| formula | space group | system | theory | result |
|---|---|---|---|---|
| ordered Sc0.6Al0.4N (110) surface | #12 | 11.6 Å film | DFT (PBEsol) | mean distance to the closest neighbouring atom 1.997 Å; slab thickness d between the centres of the outermost atoms 10.84 Å; minimum atomic pair distance r_min 1.776 Å |
| InAlSbP | #8 | - | DFT-LDA | hole effective mass mh* harmonically averaged over directions 0.177 mₑ; formation energy referenced to the R3m phases of InAlSb2 and InAlP2 21.70 meV/atom |
| TiSn3S3Se5 | #156 | Ga(Sn) defect (site 1 of 3), 1 in 9 | PET-OMat-S+D3(BJ) (machine-learned potential) | substitutional energy 0.4 eV |
| Ba2SrHfTi2O9 | #65 | - | DFT (PBE) | V/N 13 Å³ per atom |